First-principles data

- LiScW₂O₈ [C2/c, monoclinic]: r2SCAN with spin–orbit coupling VB spin splitting 0.00 meV, spin-splitting coefficient αVB 0.00 eV Å, spin splitting of the conduction band 0.00 meV, spin-splitting strength α in the conduction band 0.00 eV Å
- TlNO3-III [Pnma]: r2SCAN with spin–orbit coupling VB spin splitting 0.00 meV, spin-splitting coefficient αVB 0.00 eV Å, spin splitting of the conduction band 0.00 meV, spin-splitting strength α in the conduction band 0.00 eV Å
- AgScSeS [Cm, monoclinic]: r2SCAN with spin–orbit coupling VB spin splitting 0.00 meV, spin-splitting coefficient αVB 0.13 eV Å, spin splitting of the conduction band 0.00 meV
- Cs2Zn2S3 [C2/m]: r2SCAN with spin–orbit coupling VB spin splitting 0.00 meV, spin-splitting coefficient αVB 0.00 eV Å, spin splitting of the conduction band 0.00 meV, spin-splitting strength α in the conduction band 0.00 eV Å
- C20H22N2O10S2Zn [C2/m]: r2SCAN with spin–orbit coupling VB spin splitting 0.00 meV, spin-splitting coefficient αVB 0.00 eV Å, spin splitting of the conduction band 0.00 meV, spin-splitting strength α in the conduction band 0.00 eV Å
- NaMg₂In₂Cl₇ [C2/m, monoclinic]: r2SCAN with spin–orbit coupling VB spin splitting 0.00 meV, spin-splitting coefficient αVB 0.00 eV Å, spin splitting of the conduction band 0.00 meV, spin-splitting strength α in the conduction band 0.00 eV Å
- Li2HfZrPt2Ga2 [P-4m2]: r2SCAN with spin–orbit coupling VB spin splitting 90 meV, spin splitting of the conduction band 10 meV, spin-splitting strength α in the conduction band 0.12 eV Å
- Rb₂Ga₄O₇ [P-31m, trigonal]: r2SCAN with spin–orbit coupling VB spin splitting 0.00 meV, spin-splitting coefficient αVB 0.00 eV Å, spin splitting of the conduction band 0.00 meV, spin-splitting strength α in the conduction band 0.00 eV Å
- PaGeO₄F [C2/m, monoclinic]: r2SCAN with spin–orbit coupling VB spin splitting 0.00 meV, spin-splitting coefficient αVB 0.00 eV Å, spin splitting of the conduction band 0.00 meV, spin-splitting strength α in the conduction band 0.00 eV Å
- KBaBP₂O₈ [Cc, monoclinic]: r2SCAN with spin–orbit coupling VB spin splitting 9 meV, spin splitting of the conduction band 0.00 meV
- Rb2PO3 [C2/m]: r2SCAN with spin–orbit coupling VB spin splitting 0.00 meV, spin-splitting coefficient αVB 0.00 eV Å, spin splitting of the conduction band 0.00 meV, spin-splitting strength α in the conduction band 0.00 eV Å
- RbCaBr2Cl [P4/mbm]: r2SCAN with spin–orbit coupling VB spin splitting 0.00 meV, spin-splitting coefficient αVB 0.00 eV Å, spin splitting of the conduction band 0.00 meV, spin-splitting strength α in the conduction band 0.00 eV Å
- Tl₂BaZnF₆ [R-3, rhombohedral]: r2SCAN with spin–orbit coupling VB spin splitting 0.00 meV, spin-splitting coefficient αVB 0.00 eV Å, spin splitting of the conduction band 0.00 meV, spin-splitting strength α in the conduction band 0.00 eV Å
- Rb₃Bi₃ZrS₈ [R-3m, rhombohedral]: r2SCAN with spin–orbit coupling VB spin splitting 0.00 meV, spin-splitting coefficient αVB 0.00 eV Å, spin splitting of the conduction band 0.00 meV, spin-splitting strength α in the conduction band 0.00 eV Å
- NaCuS2 [Pnnm]: r2SCAN with spin–orbit coupling VB spin splitting 0.00 meV, spin-splitting coefficient αVB 0.00 eV Å, spin splitting of the conduction band 0.00 meV, spin-splitting strength α in the conduction band 0.00 eV Å
- BaZnP14 [Pnma]: r2SCAN with spin–orbit coupling VB spin splitting 0.00 meV, spin-splitting coefficient αVB 0.00 eV Å, spin splitting of the conduction band 0.00 meV, spin-splitting strength α in the conduction band 0.00 eV Å
- Ag3AlS3 [P21/c]: r2SCAN with spin–orbit coupling VB spin splitting 0.00 meV, spin-splitting coefficient αVB 0.00 eV Å, spin splitting of the conduction band 0.00 meV, spin-splitting strength α in the conduction band 0.00 eV Å
- PbCd₂O₄ [Pbam, orthorhombic]: r2SCAN with spin–orbit coupling VB spin splitting 0.00 meV, spin-splitting coefficient αVB 0.00 eV Å, spin splitting of the conduction band 0.00 meV, spin-splitting strength α in the conduction band 0.00 eV Å
- Ca(AsF₆)₂ [I-42d, tetragonal]: r2SCAN with spin–orbit coupling VB spin splitting 0.00 meV, spin splitting of the conduction band 0.00 meV
- Si [P2221]: r2SCAN with spin–orbit coupling VB spin splitting 0.00 meV, spin splitting of the conduction band 0.00 meV
- Ag2CdSnS4 [Pc]: r2SCAN with spin–orbit coupling VB spin splitting 0.00 meV, spin-splitting coefficient αVB 0.10 eV Å, spin splitting of the conduction band 0.00 meV
- K2Zn3Cl8 [C2/m]: r2SCAN with spin–orbit coupling VB spin splitting 0.00 meV, spin-splitting coefficient αVB 0.00 eV Å, spin splitting of the conduction band 0.00 meV, spin-splitting strength α in the conduction band 0.00 eV Å
- Cs₃MgZn₂F₉ [P-3m1, trigonal]: r2SCAN with spin–orbit coupling VB spin splitting 0.00 meV, spin-splitting coefficient αVB 0.00 eV Å, spin splitting of the conduction band 0.00 meV, spin-splitting strength α in the conduction band 0.00 eV Å
- KAgRe2O8 [C2/m]: r2SCAN with spin–orbit coupling VB spin splitting 0.00 meV, spin-splitting coefficient αVB 0.00 eV Å, spin splitting of the conduction band 0.00 meV, spin-splitting strength α in the conduction band 0.00 eV Å